DFT results

In2NiSb3 in P2 was studied in r2SCAN+rVV10, where its ΔHf equals -0.18 eV per atom. HfGaScO5 in Cmc2_1 was studied in r²SCAN, where its density equals 6.10 g/cm^3, its energy relative to competing phases equals 79 meV per atom and its cohesive energy (E_coh) equals 6.63 eV per atom. Sn2Zn2As3P in Cc was studied in r2SCAN+rVV10, where its average volume per atom equals 24.3 Å³ per atom. manganese tetrafluoride in Cmce was studied in r2SCAN+U (remark: the crystal is unstable), where its energy required to liberate one F2 molecule equals 1.57 eV per molecule. Sn6ZnTi in P3m1 was studied in r²SCAN, where its density equals 5.94 g/cm^3, its energy relative to competing phases equals 84 meV per atom and its cohesive energy (E_coh) equals 3.24 eV per atom. TiCu2O4 in Imma was studied in r²SCAN, where its magnetization M equals 0.29 μ_B/atom. germanium carbide in P2_1/m was studied in r2SCAN+rVV10, where its ΔHf equals 0.05 eV per atom. TiHfF6 in Fm-3m was studied in r2SCAN+U, where its highest magnetic moment on any atom equals 1.41 μB, its μ_0M_s equals 0.00 T and its lowest energy among non-FM spin configurations, referenced to FM equals -1.6 meV per magnetic atom.